## Mg3WN3 (space group No. 63), O atom occupying a N lattice site (site 1 of 2), 8.33% O substitution
vdW-DF-C09 results
computed gap between filled and empty levels: 0.000 eV

## Ba2MgAs2 (100) (space group No. 36), 4.5 Å slab
hybrid DFT (HSE06) results
computed band gap: 1.5 eV

## Bi6Cu2SiGeSe14 (space group No. 143)
MS-B86bl results
remark: doubtful: it includes the strain energy of another functional's geometry
formation energy: -0.2 eV per atom

## Ta3AlC (space group No. 63), Hf atom occupying a Ta lattice site (15-fold site), 16.7% Hf substitution
DFT (r2SCAN) results
density of states within about 0.4 eV of the Fermi level: 0.384 states/eV per atom

## Ag4Cu2Al7In (space group Cm), middle pair
DFT (r2SCAN) results
density of states within about 0.4 eV of the Fermi level: 0.323 states/eV per atom
interaction energy of the pair (negative for attraction): 0.066 eV

## In4AlP2As3 (space group No. 1), neutral Al antisite on the As site (next to 2 Al and 2 In), 30-atom supercell
hybrid DFT (HSE06) results
computed gap between filled and empty levels: 0.000 eV

## In2GaAlTe4 (space group No. 121), Pb atom occupying an In lattice site, sublattice concentration 1/8
r²SCAN+rVV10 results
computed gap between filled and empty levels: 0.000 eV

## ordered Hf0.8Zr0.2Fe (space group No. 123)
hybrid DFT (HSE06) results
density of states within about 0.2 eV of the Fermi level: 0.112 states/eV per atom

## HfFe2B2 (space group I4/mmm), neutral Fe vacancy, 40-atom cell, from the pure elements
DFT (r2SCAN) results
formation energy: 2.4 eV

## MgAu14Cu (space group No. 123), Ag atom occupying an Au lattice site (site 4 of 5), sublattice concentration 1/28
hybrid DFT (HSE06) results
density of states within about 0.4 eV of the Fermi level: 0.246 states/eV per atom

## Zr5Ru4Cu (space group No. 123)
PET-OMAD-S (machine-learned potential) results
volume: 17 Å³ per atom

## A15 Cr3Ge, Cu atom occupying a Ge lattice site, sublattice concentration 1/8
AM05 results
density of states within about 0.4 eV of the Fermi level: 0.722 states/eV per atom